HfIn₂O₅ (Pnma, no. 62) by r2SCAN meta-GGA => formation energy -2.47 eV per atom